DFT results

Calculations on a surface Cu atom (bonded to H and 9 Cu; 0.1 Å above the adsorbate-free surface's top heavy atom; one of 3 alike) beside the adsorbed product of the step H2O → OH* + H* (H2O dissociates at a bond to H) on clean (111) surface of copper (adsorbed at an areal density of 1.14/nm²) with r2SCAN ΔSCF on r2SCAN+rVV10 geometries (remark: the product may have lower forms) yield a core-level Cu 2p3/2 binding energy (from the Fermi level, calibrated to one measured line) of 932.68 eV, a core-level Cu 2p3/2 binding-energy shift (relative to the substrate's own line) of -0.12 eV, an initial-state part of the Cu 2p3/2 shift (relative to the substrate's own line) of -0.14 eV and a final-state (screening) part of the Cu 2p3/2 shift (relative to the substrate's own line) of 0.02 eV.